## low-cristobalite SiO2(101) (single-silanol coverage: 4.9 nm⁻²), loss peak (mostly the free O-H stretch of hydrogen-bonded OH2 bonded to Mg) in the infrared difference spectrum (after less before, reacting groups only, field normal to the surface, 20 cm-1 line width) of the step Mg-O-H* + HfCl4 → Mg-O-HfCl3* + HCl (earlier: MgCp2 binds at O-H and loses Cp as CpH, then H2O replaces the grafted group's Cp with OH, releasing CpH), 1.6 nm² cell
r2SCAN+rVV10 results
remark: such values missed their lab check in r2SCAN+rVV10; other bonds also changed, which the equation doesn't show; the product may have lower forms
harmonic frequency ω: 3823 1/cm